Calculated properties

- α-In2Se3-type monolayer of Al2Se3 at the transition state of uniform reversal with its dipole opposite to the polar form's, polar form with fourfold metal below and sixfold above, applied vertical field D/ε0, positive upward, atoms fixed: r2SCAN+rVV10 (remark: not checked against measurements) energy difference from the polar phase in an applied field of 2 V/nm 118.95 meV per 5-atom cell